r²SCAN+rVV10 predicts that Fm-3m BaO(100) on Fm-3m CaS(100), fit 2 has an interfacial work of separation of 0.427 J/m², a minimum atom–atom distance between film and substrate of 2.26 Å and an interface dipole potential of -0.873 eV.
r²SCAN+rVV10 predicts that SiO₂(101) (P4₃2₁2)/SiGe(110) has an interfacial work of separation of 1.98 J/m², a minimum atom–atom distance between film and substrate of 1.65 Å and an interface dipole potential of 1.10 eV.
r²SCAN+rVV10 predicts that Fm-3m Ag(100) on I4/mmm Ba3In2O6(001) (remark: this method failed a lab check: work of separation) has an interfacial work of separation of 0.771 J/m².
r²SCAN+rVV10 predicts that LiCl(100)/ferroelectric orthorhombic ZrO₂(100) has an interfacial work of separation of 1.10 J/m², a minimum atom–atom distance between film and substrate of 1.86 Å and an interface dipole potential of -0.706 eV.